DFT results

With r²SCAN on HSE06 geometries, we obtain for interstitial Fe in monoclinic HfO2 in P21/c (charge +2, spin 2, about Ci symmetry, nucleus: Hf with 7 O at 2.04 to 2.22 Å, 2.99 Å from the atom with the most spin, mean of 2 alike) (remark: hardly checked against measurements for such a metal; the isotropic part lacks core polarization) an A_iso(¹⁷⁷Hf) of 1.00 MHz and a dipolar ¹⁷⁷Hf hyperfine coupling constant T (A∥ = a_iso + 2T) of 0.08 MHz.